When Zr2NiSbP in P6_3/mmc (biaxially strained by +3.6% in the (0001) plane, cell otherwise fixed) is calculated with MACE-MPA-0 (machine-learned potential), the total energy per atom referenced to zero strain is 42.07 meV atom⁻¹ and the ⟨σ∥⟩ (tension positive) is 9.207 GPa.
When CaFe2Si2 in I4/mmm (-1% uniaxial strain along [001]) is calculated with SOGGA11, the total energy per atom referenced to zero strain is 0.589 meV atom⁻¹ and the tension-positive uniaxial stress is -0.730 GPa.
We ran PET-MAD-S 1.6 (machine-learned potential) on CSi4 in Imm2 ((001) plane strained biaxially by +1.5%) and found that its total energy per atom referenced to zero strain is 4.372 meV atom⁻¹ and its ⟨σ∥⟩ (tension positive) is 2.938 GPa.
When Ti2HfVN4 in R3m ((0001) plane strained biaxially by +3%) is calculated with MACE-MPA-0 (machine-learned potential), the total energy per atom referenced to zero strain is 22.35 meV atom⁻¹ and the ⟨σ∥⟩ (tension positive) is 11.96 GPa.
We ran vdW-DF2 on Ca2TeF2 in P-3m1 ((11-20) plane strained biaxially by -0.5%) and found that its total energy per atom referenced to zero strain is 0.410 meV atom⁻¹ and its ⟨σ∥⟩ (tension positive) is -0.458 GPa.
We ran SevenNet-l3i5 (machine-learned potential) on Sn6Ge5Si in P3m1 (biaxially strained by -2.4% in the (0001) plane, cell otherwise fixed) and found that its total energy per atom referenced to zero strain is 11.29 meV atom⁻¹ and its ⟨σ∥⟩ (tension positive) is -2.699 GPa.
We ran CHGNet 0.3.0 (machine-learned potential) on Sr3Ca3HfO8 in C2/m (-1% uniaxial strain along [001]) and found that its total energy per atom referenced to zero strain is 0.574 meV atom⁻¹ and its tension-positive uniaxial stress is -1.132 GPa.
We ran PET-OMat-S+D3(BJ) (machine-learned potential) on Ba2PbZr3O9 in C2 (biaxially strained by +3.6% in the (100) plane, cell otherwise fixed) and found that its total energy per atom referenced to zero strain is 34.18 meV atom⁻¹ and its ⟨σ∥⟩ (tension positive) is 9.063 GPa.
When Hg2Zn5S5Se2 in R3m (+1.6% biaxial strain in the (0001) plane) is calculated with MACE-MPA-0 (machine-learned potential), the total energy per atom referenced to zero strain is 4.006 meV atom⁻¹ and the ⟨σ∥⟩ (tension positive) is 1.703 GPa.
When CaBe2Ge2-type YIr2Si2 (uniaxial strain ε = -2.4% along [001]) is calculated with PET-OMat-S (machine-learned potential), the total energy per atom referenced to zero strain is 5.244 meV atom⁻¹ and the tension-positive uniaxial stress is -4.173 GPa.
When Pb7S5Se2 in C2/m (+3% biaxial strain in the (001) plane) is calculated with DFT (PBEsol), the total energy per atom referenced to zero strain is 13.43 meV atom⁻¹ and the ⟨σ∥⟩ (tension positive) is 2.624 GPa.
When NaCa3Ta4N8 in R-3m (uniaxial strain ε = -1.5% along [11-20]) is calculated with PET-OMat-S (machine-learned potential), the total energy per atom referenced to zero strain is 2.958 meV atom⁻¹ and the tension-positive uniaxial stress is -5.285 GPa.
We ran PET-OMAD-S (machine-learned potential) on HgCd3Se2Te2 in R3m (biaxially strained by -3% in the (10-10) plane, cell otherwise fixed) and found that its total energy per atom referenced to zero strain is 18.79 meV atom⁻¹ and its ⟨σ∥⟩ (tension positive) is -3.409 GPa.
When Ta2SnO6 in C2/c (-1% uniaxial strain along [010]) is calculated with r²SCAN+D3(BJ)-ATM, the total energy per atom referenced to zero strain is 0.628 meV atom⁻¹ and the tension-positive uniaxial stress is -1.541 GPa.
We ran MACE-MPA-0 (machine-learned potential) on PtPd2Al in Fmmm (+2% uniaxial strain along [100], other dimensions held) and found that its total energy per atom referenced to zero strain is 3.378 meV atom⁻¹ and its tension-positive uniaxial stress is 3.511 GPa.
When Ba2SrI6 in P-62m (uniaxial strain ε = +1.6% along [11-20]) is calculated with PET-OMat-S (machine-learned potential), the total energy per atom referenced to zero strain is 0.551 meV atom⁻¹ and the tension-positive uniaxial stress is 0.257 GPa.
We ran r2SCAN meta-GGA on Sr2TeSeV4O16 in C2/m (uniaxial strain ε = +0.5% along [100]) and found that its total energy per atom referenced to zero strain is -0.002 meV atom⁻¹ and its tension-positive uniaxial stress is 0.292 GPa.
We ran PET-OMAD-S (machine-learned potential) on hafnium digermanide in Cmcm (uniaxial strain ε = -1.5% along [100]) and found that its total energy per atom referenced to zero strain is 1.553 meV atom⁻¹ and its tension-positive uniaxial stress is -1.921 GPa.
We ran SevenNet-0 (machine-learned potential) on theta-Al2Cu in I4/mcm (+2.4% biaxial strain in the (100) plane, other dimensions held) and found that its total energy per atom referenced to zero strain is 9.154 meV atom⁻¹ and its ⟨σ∥⟩ (tension positive) is 3.865 GPa.
We ran MACE-MPA-0 (machine-learned potential) on HfTi3CN2 in P1 (uniaxial strain ε = -0.8% along [100]) and found that its total energy per atom referenced to zero strain is 0.620 meV atom⁻¹ and its tension-positive uniaxial stress is -2.117 GPa.
When SBN50 in P2/m ((100) plane strained biaxially by -2.4%) is calculated with DFT (PBEsol), the total energy per atom referenced to zero strain is 8.432 meV atom⁻¹ and the ⟨σ∥⟩ (tension positive) is -4.038 GPa.
We ran DFT (PBEsol) on n = 2 Ruddlesden–Popper Sr3Ti2O7 ((100) plane strained biaxially by +0.75%) and found that its total energy per atom referenced to zero strain is 1.256 meV atom⁻¹ and its ⟨σ∥⟩ (tension positive) is 2.322 GPa.
We ran MACE-MPA-0 (machine-learned potential) on MgCdZn2O4 in R3m (uniaxial strain ε = -2% along [0001]) and found that its total energy per atom referenced to zero strain is 2.642 meV atom⁻¹ and its tension-positive uniaxial stress is -3.116 GPa.
We ran EAM (force field) on Fe3CoPt2 in P2/m (-1.2% biaxial strain in the (010) plane) and found that its total energy per atom referenced to zero strain is 2.835 meV atom⁻¹ and its ⟨σ∥⟩ (tension positive) is -3.051 GPa.